First-principles data

crystal; space group; theory; result
TaCr2Si6; #21; r2SCAN; "Ta 5d partial density of states at the Fermi level per eV per Ta atom 0.19; Cr 3d partial density of states at the Fermi level per eV per Cr atom 0.43; Si 3p partial density of states at the Fermi level per eV per Si atom 0.024"
Ag6Al; #139; r2SCAN; mean interband ε″ (800–2500 nm) 36
Li2TlBiBr6; R-3; r2SCAN shifted to the HSE06 gap+SOC; "calculated E_onset − Eg 0.05 eV; direct-transition absorption onset at α = 10 × 10⁴ cm⁻¹ 3.04 eV; 589 nm absorption coefficient due to k-conserving transitions 0.00 per μm; maximum theoretical PV efficiency for a 0.5-micrometer-thick absorber (direct absorption only) 12.3 %"
Zn2CoTeO6; #15; r2SCAN+U; unsigned on-site spin magnetic moment (Co, w/ SOC) 2.60 μB
CuIrF6; P-1; r2SCAN; "elastic stiffness constant C44 28.4 GPa; elastic stiffness constant C55 40.9 GPa; elastic stiffness constant C66 27.7 GPa; elastic stiffness constant C14 15.1 GPa; elastic stiffness constant C15 -5.9 GPa; elastic stiffness constant C16 -2.4 GPa"
LiCd4F10; C2/m; r2SCAN; "average QTAIM charge of Li 0.93 e; average QTAIM charge of Cd 1.54 e; average QTAIM charge of F -0.71 e"
Au2GeP2; #12; r2SCAN; "elastic stiffness constant C11 186 GPa; elastic stiffness constant C12 61.2 GPa; elastic stiffness constant C13 72.7 GPa; elastic stiffness constant C22 153 GPa; elastic stiffness constant C23 72.6 GPa; elastic stiffness constant C33 107 GPa"
CsBa2PaS5; #71; r2SCAN+rVV10; average volume per atom 32.9 Å^3/atom
Y3ScZn; Cmcm; r2SCAN; "G-modulus 29.7 GPa; Young's modulus (Y) 74.3 GPa; Poisson's ratio ν 0.25; mass per unit volume 4.61 g/cm3; bulk modulus B 49.5 GPa; elastic anisotropy (universal index) 0.37"
YVSn; #129; r2SCAN; "imaginary dielectric function ε2 (interband only) at 0.5 eV 11; imaginary dielectric function ε2 (interband only) at 0.75 eV 27; imaginary dielectric function ε2 (interband only) at 1 eV 21; imaginary dielectric function ε2 (interband only) at 1.25 eV 20; imaginary dielectric function ε2 (interband only) at 1.5 eV 19; imaginary dielectric function ε2 (interband only) at 2 eV 13"
Hf6PdCu; #139; r2SCAN; "n(Hf 5d) per atom summed over filled states 3.1; barycentre of the filled part of the Hf 5d band referenced to the Fermi energy -1.66 eV; n(Pd 4d) per atom summed over filled states 9.2; barycentre of the filled part of the Pd 4d band referenced to the Fermi energy -3.90 eV; n(Cu 3d) per atom summed over filled states 9.7; barycentre of the filled part of the Cu 3d band referenced to the Fermi energy -3.36 eV"
Sc3Cu; Pnma; r2SCAN; average volume per atom 20.9 Å^3/atom